Calculated properties

Formula & Space group & Case & Method & Result \\
\hline
LaYAl2O6 & R32 & - & revPBE & calculated energy gap 4.57 eV \\
6H-zinc(II) sulfide & P6_3mc & bromine at the sulfur position (Br_S) (site 3 of 3), 5.56% Br & PBE & lattice parameter along the a axis 3.886 Å; c lattice constant 19.12 Å; average distance from the dopant site to its 4 nearest neighbors 2.692 Å; per-atom volume change ΔV/V_0 3.209 % \\
TiZnTe4 & P2/m & - & PBEsol & V/N 27.1 A^3/atom \\
Ta3Nb3W2 & Pmmm & - & PET-OMat-S (machine-learned potential) & Voigt–Reuss–Hill shear modulus 32.26 GPa; Young's modulus (Voigt–Reuss–Hill average) 91.89 GPa; largest normal-mode wavenumber at the simulation cell's Brillouin-zone center 214.8 cm^-1; Ta3W5–Ta3Nb5 mixing energy (Pmmm endmembers as reference) 21.90 meV atom⁻¹; Poisson's ratio ν_H in the Hill approximation 0.424; longitudinal sound speed in the polycrystalline material 4.188 km s⁻¹ \\